The reaction HCl(g) → Cl(surface) + 1/2 H2(g) on rearranged form of bare C54-TiSi2(001), after adsorbing 5.1 Cl per nm² (1.57 nm² cell) was studied in RPBE//r2SCAN+rVV10 (remark: not checked against measurements; a rebuilt layer, which a real surface needn't reach), where its ΔE$_{r}$ averaged over coverage from 0 to this value equals -1.40 eV.
the gas-phase dissociative electron attachment e⁻ + Co(NMe2)2 → Co(NMe2)⁻ + NMe2 was studied in ωB97M-V//ωB97X-D3(BJ) (remark: not checked against measurements), where its thermochemical threshold at 0 K equals 1.95 eV.
Within scalar-relativistic PBE0, an isolated Li⁰–Pt⁰ atom pair (lowest electronic state found, classical scattering by the repulsive part of the potential, by centre-of-mass energy) (remark: not checked against measurements) is found to have a transport cross-section σ$_{tr}$ at E = 100 eV of 2.08 Å², a transport cross-section σ$_{tr}$ at E = 300 eV of 1.16 Å², a transport cross-section σ$_{tr}$ at E = 1000 eV of 0.533 Å² and a transport cross-section σ$_{tr}$ at E = 3000 eV of 0.227 Å².
N$_{i}$ in Si (net spin 1 μB at charge 0 and 0 μB at charge -1, in a metastable form at charge -1) was studied in HSE (remark: such energies were too low in their lab check), where its E$_{abs}$ for electron photoemission to the conduction band from q = -1 (vertical) equals 0.33 eV and its vertical emission energy for radiative capture of a hole by the defect in charge state -1 equals 0.81 eV.
WCl5 adsorbed on Ru(0001) (clean surface) (1.01 nm² cell) was studied in r2SCAN+rVV10, where its molecular adsorption energy (negative if bound) equals -5.34 eV.
a shorted capacitor of polar (Pca21) Hf0.5Zr0.5O2 (001) between RuAl(110) electrodes (6 cation planes thick, ordered alloy, CsCl-type RuAl strained to fit the film, abrupt single-domain model, polarization counted from cubic fluorite) was studied in r2SCAN+rVV10 (remark: not checked against measurements), where its lower principal epitaxial strain of the electrode on the film (tensile positive) equals 1.6 % and its maximum principal strain of the electrode matched to the film (tensile positive) equals 3.4 %.
Within DD-r2SCAN, Br$_{O}$ in sapphire (Al$_{2}$O$_{3}$) (net spin 1 μB at charge +2 and 0 μB at charge +1, in a metastable form at charge +2) (remark: one charge is never the lowest (negative U); such values missed their lab check) is found to have a lattice relaxation energy in charge state +2, starting from the relaxed structure of charge state +1 of 1.40 eV and a lattice relaxation energy in charge state +1, starting from the relaxed structure of charge state +2 of 2.40 eV.
Within scalar-relativistic Hartree-Fock, an isolated Mn⁰–Zn⁰ atom pair (lowest electronic state found, spin-unrestricted) (remark: unlike r2SCAN's) is found to have a 2M_S at R = 0.4 Å of 3, a 2M_S at R = 1.2 Å of 7, a 2M_S at R = 1.3 Å of 7, a 2M_S at R = 1.4 Å of 7, a 2M_S at R = 1.5 Å of 7 and a 2M_S at R = 1.6 Å of 7.
Within PBE0-D3(BJ)//ωB97X-D3(BJ), the dissociative attachment process e + SOBr → Br + SO⁻ in the gas phase (remark: not checked against measurements) is found to have a thermochemical threshold at 0 K of 0.86 eV.
N on O's site in amorphous In-Ga-Zn oxide (In:Ga:Zn = 10:1:1) (at an O site originally bonded to Ga at 1.86 Å, In at 2.18 Å, In at 2.24 Å, In at 2.28 Å) was studied in HISS (remark: a learned potential made the glass; not checked against measurements, and a related check on crystals missed; a single hole may be bound too weakly; one site in one model), where its trap depth E$_{c}$ − E$_{t}$ (+1/0) equals 1.04 eV, its trap depth E$_{c}$ − E$_{t}$ (0/−1) equals 1.62 eV, its trap level E$_{t}$ − E$_{v}$ (+1/0) equals 1.98 eV and its trap level E$_{t}$ − E$_{v}$ (0/−1) equals 1.40 eV.
gaseous Ti(MeCp)Et3 was studied in PBE0-D3(BJ), where its shortest Ti-C distance, centre to ligand equals 2.085 Å, its upper end of the range of central Ti to ligand C distances equals 2.384 Å, its central Ti atomic charge from intrinsic atomic orbitals equals 1.34 e and its QTAIM atomic charge q(Ti) at the central atom equals 1.88 e.
Nb$_{In}$ in InP (charge +2) was studied in r²SCAN, where its distance between Nb and its 4 nearest P neighbours equals 2.41 Å and its spring constant along the Nb–P axis for each of the 4 nearest P atoms equals 8.8 eV/Å².
Within r²SCAN, FeB-type HfSi (space group Pnma) (remark: not checked against measurements) is found to have an A$_{FS}$ (sum of spin-up and spin-down) of 9.66 Å⁻², an average carrier speed at the Fermi level of 5.71 ×10⁵ m/s and a DOS at E$_{F}$ of 0.185 states/(eV atom).
An In atom (neighbours O at 2.08, 2.09, 2.15, 2.20 and 2.32 Å; nearest metal Zn at 2.99 Å; 4.6 Å from the defect) at an O vacancy (charge +1; the missing O was bonded to 2 In and 2 Zn; nearest metals In at 1.8 Å, Zn at 1.8 Å, Zn at 2.4 Å, In at 2.4 Å and Zn at 3.7 Å) in amorphous multicomponent oxide with In, Ga and Zn cations in a mole ratio of 2:1:3 was studied in HSE06 on r2SCAN geometries (remark: not checked against measurements; a learned potential made the glass; it may ionize in a larger cell; this method's Ga and In couplings were 30 to 70% too small in two measured radicals; the isotropic part lacks core polarization; this form is never the stable one in HSE06), where its isotropic hyperfine constant A$_{iso}$ of ¹¹⁵In equals 133 MHz, its smallest-magnitude principal value of the ¹¹⁵In hyperfine tensor equals 130 MHz, its ¹¹⁵In A-tensor principal value (middle by absolute value) equals 131 MHz and its principal value of A(¹¹⁵In) with the largest magnitude equals 138 MHz.
Ti-adsorbed γ-TiAl(110), Al-terminated (1.37 nm² cell) was studied in rev-vdW-DF2 (remark: not checked against measurements; lies above a mixture of thinner and denser layers in rev-vdW-DF2; the program warned about an electronic state), where its average formation energy per adsorbate with respect to solid Ti, 7.3 adsorbates/nm² equals 0.32 eV and its average formation energy per adsorbate with respect to solid Ti, 8.8 adsorbates/nm² equals 0.29 eV.
the gas-phase reaction Rh(acnac)3 + NH3 → Rh(NH2)(acnac)2 + Hacnac (acnac: 4-methylamino-3-penten-2-onato) was studied in ωB97M-V//PBE0-D3(BJ) (remark: not checked against measurements; the saddle lies below the separated products; the barrier from the reactants' complex may be much higher), where its one-step enthalpic barrier at 298 K, measured from the isolated reactants equals 55.5 kJ/mol, its one-step Gibbs free energy barrier at 298 K and 1 bar relative to the separated reactants equals 99 kJ/mol, its one-step Gibbs free energy barrier at 500 K and 1 bar relative to the separated reactants equals 130 kJ/mol and its one-step Gibbs free energy barrier at 700 K and 1 bar relative to the separated reactants equals 162 kJ/mol.